r2SCAN+D3(BJ)-ATM gives Cd1 Mg1 O6 Te1 Zn1 (R3) a minimum optical phonon frequency ω_min at the Γ point (imaginary modes negative) of 115.9 cm^-1, an average ε_∞ of 3.836, a directionally averaged long-wavelength refractive index of 1.958 and a n_e − n_o of -0.058. DFT (PBEsol) predicts that W2GaC (P63/mmc) has a minimum optical phonon frequency ω_min at the Γ point (imaginary modes negative) of 59.71 cm^-1. DFT (r2SCAN) predicts that K1 Rh1 Se2 (R3m) (+3% biaxial strain in (0001), no Poisson relaxation) has a minimum optical phonon frequency ω_min at the Γ point (imaginary modes negative) of 90.60 cm^-1. DFT (PBEsol) gives N2 Pb1 Ti1 Zr1 (Cmcm) (fixed ZrTiPbO2 cell) a minimum optical phonon frequency ω_min at the Γ point (imaginary modes negative) of 55.65 cm^-1. hybrid DFT (HSE06) gives B2 Lu1 O6 Sc1 (R-3) (under uniaxial strain of +1% in the [0001] direction, other dimensions fixed) a minimum optical phonon frequency ω_min at the Γ point (imaginary modes negative) of 135.6 cm^-1. DFT (PBEsol) gives Al1 In5 N6 (R3) a minimum optical phonon frequency ω_min at the Γ point (imaginary modes negative) of 89.33 cm^-1. DFT (r2SCAN) predicts that Hf1 O5 Sc2 (Cmcm) has a minimum optical phonon frequency ω_min at the Γ point (imaginary modes negative) of 90.34 cm^-1, an average κ_L at 300 K of 12.08 W/(m K) and an average κ_L at 300 K (isotopically pure) of 12.11 W/(m K). SevenNet-l3i5+D3(BJ) (machine-learned potential) gives Cl4 S1 Sc4 Se3 (Fmm2) (biaxial ε_∥ = -1%, (001) plane) a minimum optical phonon frequency ω_min at the Γ point (imaginary modes negative) of 65.74 cm^-1. N12 predicts that Al1 C1 Nb3 (Pm-3m) has a minimum optical phonon frequency ω_min at the Γ point (imaginary modes negative) of 196.0 cm^-1. DFT (r2SCAN) gives C5 Si2 Ta2 Ti1 (P3m1) a minimum optical phonon frequency ω_min at the Γ point (imaginary modes negative) of 54.22 cm^-1. PET-OMat-S (machine-learned potential) predicts that Au1 Ca1 Ga1 In1 (C2/m) (under 1.5 GPa) has a minimum optical phonon frequency ω_min at the Γ point (imaginary modes negative) of 59.85 cm^-1. DFT (PBEsol) gives InAl2As2Bi (P3m1) (on the lattice of InAl2As2Sb) a minimum optical phonon frequency ω_min at the Γ point (imaginary modes negative) of 29.89 cm^-1.